Simulation summary

BaMgIrO6 [P312], 193Ir Mössbauer spectrum by r2SCAN -> Ir Mössbauer isomer shift with respect to iridium metal 2.43 mm/s
orthorhombic Mo2IrB2 [Immm], 193Ir Mössbauer spectrum by r2SCAN -> Ir Mössbauer isomer shift with respect to iridium metal 0.74 mm/s
tetragonal Ti2Fe2Ir2InGa [P-4m2], 193Ir Mössbauer spectrum by r2SCAN -> Ir Mössbauer isomer shift with respect to iridium metal 0.62 mm/s
rhombohedral Sc4MgRhIr2 [R-3m], 193Ir Mössbauer spectrum by r2SCAN -> Ir Mössbauer isomer shift with respect to iridium metal 1.70 mm/s
tetragonal Sr2IrAuN [P4/mmm], 193Ir Mössbauer spectrum by r2SCAN -> Ir Mössbauer isomer shift with respect to iridium metal 1.61 mm/s
TiRuRhIr [Pmmm], 193Ir Mössbauer spectrum by r2SCAN -> Ir Mössbauer isomer shift with respect to iridium metal 1.31 mm/s
monoclinic Sc6Ir2O [P21/c], 193Ir Mössbauer spectrum by r2SCAN -> Ir Mössbauer isomer shift with respect to iridium metal 2.58 mm/s
monoclinic Ag3IrCl7 [Cm], 193Ir Mössbauer spectrum by r2SCAN+rVV10 -> Ir Mössbauer isomer shift with respect to iridium metal -1.51 mm/s
Ni4Ir2GaSi [P-4m2], 193Ir Mössbauer spectrum by r2SCAN -> Ir Mössbauer isomer shift with respect to iridium metal 0.12 mm/s
tetragonal Nb5VIr2 [P-4m2], 193Ir Mössbauer spectrum by r2SCAN -> Ir Mössbauer isomer shift with respect to iridium metal 1.76 mm/s
monoclinic Rb2KIrF6 [C2/m], 193Ir Mössbauer spectrum by r2SCAN -> Ir Mössbauer isomer shift with respect to iridium metal -3.06 mm/s
cubic ScMgIrCu [F-43m], 193Ir Mössbauer spectrum by r2SCAN -> Ir Mössbauer isomer shift with respect to iridium metal 1.72 mm/s, ΔE_Q(Ir) 0.00 mm/s
rhombohedral ordered Ta1.5Nb1.5Ir [R32], 193Ir Mössbauer spectrum by r2SCAN -> Ir Mössbauer isomer shift with respect to iridium metal 1.51 mm/s
hexagonal SrIr3Zn2 [P6/mmm], 193Ir Mössbauer spectrum by r2SCAN -> Ir Mössbauer isomer shift with respect to iridium metal 0.46 mm/s
hexagonal Ru4Ir3 [P63/m], 193Ir Mössbauer spectrum by r2SCAN -> Ir Mössbauer isomer shift with respect to iridium metal 0.56 mm/s
Hf3CoIrCuAl3 [P-6], 193Ir Mössbauer spectrum by r2SCAN -> Ir Mössbauer isomer shift with respect to iridium metal 1.46 mm/s
monoclinic IrPd2Bi4 [C2/m], 193Ir Mössbauer spectrum by r2SCAN -> Ir Mössbauer isomer shift with respect to iridium metal -0.65 mm/s
YV2Ir2 [I4/mmm], 193Ir Mössbauer spectrum by r2SCAN -> Ir Mössbauer isomer shift with respect to iridium metal 2.87 mm/s
Rb3IrO6 [P4/mnc], 193Ir Mössbauer spectrum by r2SCAN -> Ir Mössbauer isomer shift with respect to iridium metal 3.03 mm/s
monoclinic IrBr2Cl [C2/m], 193Ir Mössbauer spectrum by r2SCAN+rVV10 -> Ir Mössbauer isomer shift with respect to iridium metal -1.70 mm/s
rhombohedral CaLa2Ir [R-3m], 193Ir Mössbauer spectrum by r2SCAN -> Ir Mössbauer isomer shift with respect to iridium metal 3.82 mm/s
monoclinic K2IrO4 [C2/m], 193Ir Mössbauer spectrum by r2SCAN -> Ir Mössbauer isomer shift with respect to iridium metal 1.02 mm/s
Co3Ir [Cmmm], 193Ir Mössbauer spectrum by r2SCAN -> Ir Mössbauer isomer shift with respect to iridium metal 0.88 mm/s
Pb2Ir2O7 [Fd-3m], 193Ir Mössbauer spectrum by r2SCAN -> Ir Mössbauer isomer shift with respect to iridium metal -1.10 mm/s
tetragonal MgTiIrIn [P4mm], 193Ir Mössbauer spectrum by r2SCAN -> Ir Mössbauer isomer shift with respect to iridium metal 1.03 mm/s
orthorhombic Ta3Nb2Ir [Cmmm], 193Ir Mössbauer spectrum by r2SCAN -> Ir Mössbauer isomer shift with respect to iridium metal 1.18 mm/s
FeRuIrGa [F-43m], 193Ir Mössbauer spectrum by r2SCAN -> Ir Mössbauer isomer shift with respect to iridium metal -0.49 mm/s, ΔE_Q(Ir) 0.00 mm/s
orthorhombic V12Rh3Ir [Pmmm], 193Ir Mössbauer spectrum by r2SCAN -> Ir Mössbauer isomer shift with respect to iridium metal 2.44 mm/s
tetragonal YRh2IrC [P4/mmm], 193Ir Mössbauer spectrum by r2SCAN -> Ir Mössbauer isomer shift with respect to iridium metal -0.23 mm/s
trigonal PdAlIrO6 [P-31c], 193Ir Mössbauer spectrum by r2SCAN -> Ir Mössbauer isomer shift with respect to iridium metal 0.27 mm/s
rhombohedral La2ZnIrO6 [R-3], 193Ir Mössbauer spectrum by r2SCAN -> Ir Mössbauer isomer shift with respect to iridium metal -0.99 mm/s
monoclinic Rb2IrH7 [C2/c], 193Ir Mössbauer spectrum by r2SCAN -> Ir Mössbauer isomer shift with respect to iridium metal 0.88 mm/s